CCSD(T)//ωB97X-D3(BJ) predicts that the gas-phase dissociation InMeF2 → InF2 + CH3 (remark: not checked against measurements) has a bond cleavage energy at 0 K of 2.75 eV.

r²SCAN predicts that an In atom (bonded to 6 O at 2.07 to 2.49 Å) in In-Ga-O in the amorphous phase (In:Ga at. ratio 3:1) (pristine, quenched model 2) (remark: such values missed their lab check, which had only other elements; a learned potential made the glass) has a ¹¹⁵In NQCC (C_Q) of -288 MHz and an asymmetry parameter of the nuclear quadrupole interaction of 0.79.

r2SCAN+rVV10 gives Ge-doped monoclinic Hf₀.₅Zr₀.₅O₂ (P21/c) with 6.25% of cation sites substituted (in-plane cell vectors of the polar phase's (001) plane scaled by -1% biaxial strain, own orientation of lowest energy, one special quasi-random Hf₁₅Zr₁₅Ge₂O₆₄ cell) a Ge effective coordination number of 5.7, a mean bond length around Ge of 1.927 Å, a Hf effective coordination number of 6.6, a mean bond length around Hf of 2.120 Å, a Zr effective coordination number of 6.6 and a mean bond length around Zr of 2.128 Å.

PBE0-D3(BJ)//ωB97X-D3(BJ) gives the gas-phase dissociative ionization e⁻ + BFI → BF + I⁺ + 2 e⁻ (remark: not checked against measurements) a reaction threshold energy from thermochemistry at 0 K of 11.98 eV.

r2SCAN+rVV10 predicts that the band of the N-N stretch of NH2 bonded to N (mixed with the skeletal bend at Mo bonded to four F and two N; one mode per cell) at the reacting site after the step N-MoF5* + N2H4 → N-MoF4(NHNH2)* + HF (earlier: MoF6 binds at N-H and loses F as HF; one surface proton had also moved) on β-Si₃N₄(0001) with surface densities of 6.0 nm⁻² for NH₂ and 6.0 nm⁻² for NH (1.5 nm² per periodic cell) (remark: the product may have lower forms) has a mean bond length ⟨r⟩ of the stretching bonds of 1.379 Å, a k∥ (Cartesian, interatomic, along the bond) of 26.5 eV/Å² and a participation of the named motion in the band of 51 %.

LDA predicts that polar orthorhombic (Pca21) ZrO2 with Ca on 3.12% of the cation sites and compensating vacancies on 1.56% of the O sites ((111) film at +3% biaxial strain, one quasi-random Zr31CaO63 cell, single domain, axis 1 the long one and 3 along the polarization as counted from fluorite) (remark: not checked against measurements) has an e33 piezoelectric coefficient of -1.22 C/m², an e31 piezoelectric coefficient of -1.31 C/m², an e32 piezoelectric coefficient of -1.94 C/m², an e15 piezoelectric coefficient of -0.13 C/m² and an e24 piezoelectric coefficient of 1.15 C/m².

LAK on r2SCAN geometries gives an In atom (neighbours O at 2.04, 2.16 and 2.16 Å; nearest metal Ga at 2.88 Å; 1.89 Å from the defect) with the most spin in its sphere at an O vacancy (charge +1; the missing O was bonded to 1 In, 1 Ga and 1 Zn; nearest metals In at 1.9 Å, Zn at 2.0 Å, Ga at 2.6 Å, Ga at 3.7 Å and Ga at 3.9 Å) in amorphous indium gallium zinc oxide with an atomic ratio of In:Ga:Zn = 1:2:1 (remark: not checked against measurements; a learned potential made the glass; the isotropic part lacks core polarization; this form is never the stable one in HSE06) an isotropic hyperfine constant A_iso of ¹¹⁵In of 5823 MHz, an A_min(¹¹⁵In) (hyperfine principal value of smallest magnitude) of 5713 MHz, an A_mid(¹¹⁵In) (hyperfine principal value of intermediate magnitude) of 5715 MHz and a principal hyperfine parameter Aii of ¹¹⁵In (largest in magnitude) of 6042 MHz.

r2SCAN+rVV10 predicts that an antiparallel bilayer of HfS2 in AbC AcB stacking (under a vertical pressure of 1 GPa, sites lettered from the bottom, anions in capitals) (remark: not checked against measurements) has an interlayer distance between facing atomic planes of 2.957 Å, a dipole potential step (upper vacuum relative to lower vacuum) of 35.9 mV, a rigid-layer shear mode frequency of 16.2 cm⁻¹, an ω_LBM (rigid layers) of 37.8 cm⁻¹, an interlayer electrostatic potential difference (top minus bottom, averaged over each layer's atoms) of 26.7 mV and a bottom-to-top interlayer electron transfer Δn of -0.85 ×10¹² cm⁻².